Computed values

Calculations on an O atom (bonded to 2 In and 1 Ga at 1.97 to 2.16 Å) in amorphous InGaZnO₄ cooled from the melt at 270 K/ps (defect-free, melt-quenched sample 5) with r2SCAN with semicore states (remark: such values missed their lab check; a learned potential made the glass) yield a quadrupole coupling C_Q of ¹⁷O of 3.29 MHz.